Formula, Space group, Case, Functional, Formation energy [eV per atom]
CaV3O8, C2/m, -, DFT-HSE06, -2.65
Re4Mn, No. 166, -, DFT-r2SCAN, 0.03
CrSnF7, No. 4, -, r²SCAN+U+rVV10, -2.80
MoGa2B, Cmcm, -, DFT-r2SCAN, 0.16
InRhTiO5, No. 2, -, DFT-r2SCAN, -2.05
zirconium(II) fluoride, No. 194, -, r²SCAN+rVV10, -3.17
LaNb3Te3O18, No. 164, -, DFT-PBEsol, -1.91
CrHfTe, No. 129, -, r²SCAN+rVV10, -0.11
Pd3Te2, No. 11, -, DFT-r2SCAN, -0.31
MnSb2Se5, P1, -, r²SCAN+rVV10, -0.41
P4O4Te2, No. 82, -, r²SCAN+rVV10, -0.89
Sc2Pd5Bi3, C2/c, -, r²SCAN+rVV10, -0.55
Sr2RuNbO6, P63/mmc, -, DFT-r2SCAN, -2.68
SmCoGe, No. 129, -, DFT-r2SCAN, -0.64
Mn2In, I4/mmm, -, DFT-r2SCAN, -0.02
Co5Al4Si, P4/mmm, -, DFT-r2SCAN, -0.52
Ga2IrO6, No. 5, -, DFT-r2SCAN, -1.38
LaPd2VO6, No. 62, -, DFT-r2SCAN, -2.01
Ca3ScPS3, No. 123, -, DFT-r2SCAN, -2.19
Cs2ScInSn3, No. 62, -, DFT-r2SCAN, -0.23
Zn7Fe22O40, No. 1, -, r²SCAN+U, -1.68
elemental tantalum, No. 65, no spin, DFT-r2SCAN, 0.02
NaLi2Cu3Ir2O12, No. 201, -, r²SCAN+U, -1.07
SrCoSb2S5, P212121, -, r²SCAN+rVV10, -0.81